r²SCAN predicts that an O atom (neighbours Ga at 1.88 Å (which has 4 O), Ga at 1.90 Å (5 O), In at 2.41 Å (6 O), In at 2.43 Å (5 O); 2.47 Å from the defect) at interstitial H (charge -1; as H on metal; nearest metals In at 1.8 Å, Ga at 1.9 Å, Ga at 2.3 Å, In at 2.6 Å and Ga at 3.7 Å) in amorphous In-Ga-Zn oxide (In:Ga:Zn = 3:2:1) (remark: such values missed their lab check; a learned potential made the glass; usually not the lowest form at this charge; includes a lasting rearrangement of the glass) has a ¹⁷O quadrupole coupling C_Q (eQV_zz/h) of 3.56 MHz and a quadrupolar asymmetry of 0.25. HSE06 on r²SCAN geometries gives an O atom (bonded to 1 In, 1 Ga and 1 Zn; 2.93 Å from the defect) at interstitial H (charge -1; as a hydroxyl; nearest metals Ga at 2.5 Å, Zn at 2.6 Å, Zn at 2.6 Å, Zn at 2.9 Å and Ga at 2.9 Å) in a-In–Ga–Zn–O with cation ratio In:Ga:Zn = 1:1:4 (remark: such values missed their lab check; a learned potential made the glass; it may ionize in a larger cell; metals trap two of the electrons, and in HSE06 such forms are almost never as stable as charge +1) a ¹⁷O quadrupole coupling C_Q (eQV_zz/h) of 5.62 MHz. HSE06 on r²SCAN geometries predicts that an O atom (bonded to 2 In and 2 Ga; 3.03 Å from the defect) at an O vacancy (charge +2; the missing O was bonded to 3 Ga; nearest metals Ga at 2.2 Å, Ga at 2.2 Å, Ga at 2.8 Å, Ga at 2.9 Å and Ga at 3.5 Å) in amorphous ternary oxide containing indium and gallium in a mole ratio of 1 to 1 (remark: such values missed their lab check; a learned potential made the glass) has a ¹⁷O quadrupole coupling C_Q (eQV_zz/h) of 3.37 MHz. HSE06 on r²SCAN geometries gives an O atom (bonded to 3 Ga; 2.04 Å from the defect) at an O vacancy (charge +2; the missing O was bonded to 3 Ga; nearest metals Ga at 2.1 Å, Ga at 2.4 Å, Ga at 3.0 Å, Ga at 3.1 Å and Ga at 3.6 Å) in amorphous ternary oxide containing indium and gallium in a mole ratio of 1 to 5 (remark: such values missed their lab check; a learned potential made the glass; includes a lasting rearrangement of the glass) a ¹⁷O quadrupole coupling C_Q (eQV_zz/h) of 6.60 MHz. HSE06 on r²SCAN geometries predicts that an O atom (bonded to 3 Ga at 1.84 to 2.00 Å) in a-In–Ga–Zn–O with cation ratio In:Ga:Zn = 1:4:1 (quenched sample no. 3, free of defects) (remark: such values missed their lab check; a learned potential made the glass) has a ¹⁷O quadrupole coupling C_Q (eQV_zz/h) of 5.46 MHz. r²SCAN predicts that an O atom (bonded to 2 Ga and 1 Zn; 2.79 Å from the defect) at interstitial H (charge -1; as a hydroxyl; nearest metals Zn at 2.4 Å, Zn at 2.4 Å, Ga at 2.8 Å, In at 2.9 Å and Ga at 3.0 Å) in a-In–Ga–Zn–O with cation ratio In:Ga:Zn = 2:1:1 (remark: such values missed their lab check; a learned potential made the glass; it may ionize in a larger cell; metals trap two of the electrons, and in HSE06 such forms are almost never as stable as charge +1) has a ¹⁷O quadrupole coupling C_Q (eQV_zz/h) of 4.76 MHz and a quadrupolar asymmetry of 0.67. HSE06 on r²SCAN geometries gives an O atom (bonded to 3 Ga; 3.92 Å from the defect) at interstitial H (charge -1; as a hydroxyl; nearest metals Ga at 2.4 Å, Zn at 2.7 Å, Ga at 2.7 Å, Ga at 3.0 Å and Zn at 3.1 Å) in amorphous ternary oxide containing gallium and zinc in a mole ratio of 2 to 1 (remark: such values missed their lab check; a learned potential made the glass; metals trap two of the electrons) a ¹⁷O quadrupole coupling C_Q (eQV_zz/h) of 6.02 MHz. r²SCAN gives an O atom (bonded to 4 Zn at 1.89 to 2.18 Å) in amorphous ternary oxide containing indium and zinc in a mole ratio of 1 to 5 (quenched sample no. 4, free of defects) (remark: such values missed their lab check; a learned potential made the glass) a ¹⁷O quadrupole coupling C_Q (eQV_zz/h) of -2.15 MHz and a quadrupolar asymmetry of 0.19. r²SCAN gives an O atom (bonded to 3 In and 1 Ga; 1.98 Å from the defect) at interstitial H (charge +1; as a hydroxyl; nearest metals Ga at 2.2 Å, In at 2.6 Å, In at 3.0 Å, Ga at 3.1 Å and In at 3.2 Å) in amorphous In-Ga oxide (In:Ga = 3:1) (remark: such values missed their lab check; a learned potential made the glass) a ¹⁷O quadrupole coupling C_Q (eQV_zz/h) of -2.60 MHz and a quadrupolar asymmetry of 0.75. HSE06 on r²SCAN geometries predicts that an O atom (bonded to 1 In and 2 Zn; 2.79 Å from the defect) at interstitial H (charge -1; as H on metal; nearest metals Ga at 1.6 Å, In at 2.2 Å, Zn at 2.6 Å, Zn at 2.7 Å and Ga at 3.6 Å) in amorphous In-Ga-Zn oxide (In:Ga:Zn = 1:1:2) (remark: such values missed their lab check; a learned potential made the glass; usually not the lowest form at this charge; includes a lasting rearrangement of the glass) has a ¹⁷O quadrupole coupling C_Q (eQV_zz/h) of 4.86 MHz. r²SCAN gives an O atom (bonded to 2 In and 1 Ga; 2.59 Å from the defect) at an O vacancy (charge 0; the missing O was bonded to 4 In; nearest metals In at 1.8 Å, In at 1.9 Å, In at 2.4 Å, In at 2.5 Å and Ga at 3.5 Å) in amorphous ternary oxide containing indium and gallium in a mole ratio of 2 to 1 (remark: such values missed their lab check; a learned potential made the glass) a ¹⁷O quadrupole coupling C_Q (eQV_zz/h) of 6.07 MHz and a quadrupolar asymmetry of 0.74. HSE06 on r²SCAN geometries gives an O atom (neighbours Ga at 2.00 Å (which has 4 O), Ga at 2.07 Å (5 O), Zn at 2.14 Å (4 O), In at 2.16 Å (5 O); 2.42 Å from the defect) at an O vacancy holding one H (charge +1; as H on metal; the missing O was bonded to 3 In and 1 Ga; nearest metals Ga at 1.9 Å, In at 2.2 Å, In at 2.3 Å, In at 2.7 Å and Zn at 3.0 Å) in a-In–Ga–Zn–O with cation ratio In:Ga:Zn = 3:1:2 (remark: such values missed their lab check; a learned potential made the glass) a ¹⁷O quadrupole coupling C_Q (eQV_zz/h) of 4.00 MHz and a quadrupolar asymmetry of 0.77. r²SCAN predicts that an O atom (bonded to 1 In, 1 Ga and 1 Zn at 1.81 to 2.16 Å) in a-In–Ga–Zn–O with cation ratio In:Ga:Zn = 2:1:3 (quenched sample no. 5, free of defects) (remark: such values missed their lab check; a learned potential made the glass) has a ¹⁷O quadrupole coupling C_Q (eQV_zz/h) of 4.13 MHz and a quadrupolar asymmetry of 0.89. HSE06 on r²SCAN geometries gives an O atom (bonded to 1 Ga and 3 Zn at 1.84 to 2.11 Å) in amorphous ternary oxide containing gallium and zinc in a mole ratio of 1 to 5 (quenched sample no. 3, free of defects) (remark: such values missed their lab check; a learned potential made the glass) a ¹⁷O quadrupole coupling C_Q (eQV_zz/h) of 2.55 MHz. r²SCAN predicts that an O atom (bonded to 2 In and 1 Ga; 2.90 Å from the defect) at interstitial H (charge -1; as a hydroxyl; nearest metals Ga at 2.5 Å, Ga at 2.5 Å, In at 2.6 Å, In at 2.7 Å and In at 2.8 Å) in a-In–Ga–Zn–O with cation ratio In:Ga:Zn = 4:1:1 (remark: such values missed their lab check; a learned potential made the glass; the structure isn't a minimum in HSE06; metals trap two of the electrons, and in HSE06 such forms are almost never as stable as charge +1) has a ¹⁷O quadrupole coupling C_Q (eQV_zz/h) of 4.53 MHz and a quadrupolar asymmetry of 0.79. r²SCAN predicts that an O atom (bonded to 2 Ga and 1 Zn at 1.83 to 1.99 Å) in amorphous ternary oxide containing gallium and zinc in a mole ratio of 1 to 1 (quenched sample no. 5, free of defects) (remark: such values missed their lab check; a learned potential made the glass) has a ¹⁷O quadrupole coupling C_Q (eQV_zz/h) of 4.66 MHz and a quadrupolar asymmetry of 0.43. LAK on r²SCAN geometries gives an O atom (bonded to 1 In and 3 Zn; 3.27 Å from the defect) at interstitial H (charge -1; as a hydroxyl; nearest metals Zn at 2.4 Å, Zn at 2.7 Å, Zn at 2.7 Å, In at 2.8 Å and In at 2.9 Å) in amorphous ternary oxide containing indium and zinc in a mole ratio of 1 to 3 (remark: such values missed their lab check; a learned potential made the glass; it may ionize in a larger cell; metals trap two of the electrons, and in HSE06 such forms are almost never as stable as charge +1; includes a lasting rearrangement of the glass) a ¹⁷O quadrupole coupling C_Q (eQV_zz/h) of 2.16 MHz. HSE06 on r²SCAN geometries gives an O atom (bonded to 1 In and 2 Ga; 2.88 Å from the defect) at an O vacancy holding one H (charge -1; as H on metal; the missing O was bonded to 3 Ga; nearest metals Ga at 1.9 Å, Ga at 2.1 Å, Ga at 2.4 Å, Ga at 2.7 Å and Ga at 3.4 Å) in amorphous In-Ga oxide (In:Ga = 1:2) (remark: such values missed their lab check; a learned potential made the glass; it may ionize in a larger cell; metals trap two of the electrons, and in HSE06 such forms are almost never as stable as charge +1) a ¹⁷O quadrupole coupling C_Q (eQV_zz/h) of 3.94 MHz. LAK on r²SCAN geometries predicts that an O atom (bonded to 2 Ga and 1 Zn; 3.21 Å from the defect) at interstitial H (charge -1; as H on metal; nearest metals Ga at 1.8 Å, Zn at 1.8 Å, Zn at 2.8 Å, In at 2.9 Å and Ga at 3.1 Å) in a-In–Ga–Zn–O with cation ratio In:Ga:Zn = 1:3:2 (remark: such values missed their lab check; a learned potential made the glass; usually not the lowest form at this charge; the sign means little, as η is near 1) has a ¹⁷O quadrupole coupling C_Q (eQV_zz/h) of -4.63 MHz. r²SCAN predicts that an O atom (bonded to 2 In and 1 Ga; 3.82 Å from the defect) at interstitial H (charge -1; as a hydroxyl; nearest metals Zn at 2.3 Å, In at 2.5 Å, Zn at 2.5 Å, In at 2.7 Å and In at 3.0 Å) in a-In–Ga–Zn–O with cation ratio In:Ga:Zn = 3:1:1 (remark: such values missed their lab check; a learned potential made the glass; metals trap two of the electrons, and in HSE06 such forms are almost never as stable as charge +1) has a ¹⁷O quadrupole coupling C_Q (eQV_zz/h) of 5.52 MHz and a quadrupolar asymmetry of 0.42. r²SCAN predicts that an O atom (bonded to 1 In, 2 Ga and 1 Zn; 3.44 Å from the defect) at interstitial H (charge +1; as a hydroxyl; nearest metals Zn at 2.3 Å, Zn at 2.6 Å, In at 2.7 Å, Ga at 2.7 Å and Zn at 2.7 Å) in a-InGaZnO4 obtained at a quenching rate of 270 K ps⁻¹ (remark: such values missed their lab check; a learned potential made the glass) has a ¹⁷O quadrupole coupling C_Q (eQV_zz/h) of 3.06 MHz and a quadrupolar asymmetry of 0.39. r²SCAN predicts that an O atom (bonded to 1 Ga and 2 Zn; 3.24 Å from the defect) at an O vacancy holding one H (charge -1; as H on metal; the missing O was bonded to 1 Ga and 2 Zn; nearest metals Zn at 1.3 Å, Zn at 2.0 Å, Ga at 2.7 Å, Ga at 3.2 Å and Ga at 3.4 Å) in amorphous ternary oxide containing gallium and zinc in a mole ratio of 1 to 2 (remark: such values missed their lab check; a learned potential made the glass; metals trap two of the electrons, and in HSE06 such forms are almost never as stable as charge +1; the sign means little, as η is near 1) has a ¹⁷O quadrupole coupling C_Q (eQV_zz/h) of 4.77 MHz and a quadrupolar asymmetry of 0.95. r²SCAN gives an O atom (bonded to 1 In, 1 Ga and 2 Zn at 1.88 to 2.18 Å) in a-In–Ga–Zn–O with cation ratio In:Ga:Zn = 1:2:1 (quenched sample no. 7, free of defects) (remark: such values missed their lab check; a learned potential made the glass) a ¹⁷O quadrupole coupling C_Q (eQV_zz/h) of 2.67 MHz and a quadrupolar asymmetry of 0.83. r²SCAN gives an O atom (bonded to 3 In at 2.09 to 2.14 Å) in amorphous ternary oxide containing indium and zinc in a mole ratio of 5 to 1 (quenched sample no. 5, free of defects) (remark: such values missed their lab check; a learned potential made the glass) a ¹⁷O quadrupole coupling C_Q (eQV_zz/h) of 4.67 MHz and a quadrupolar asymmetry of 0.33.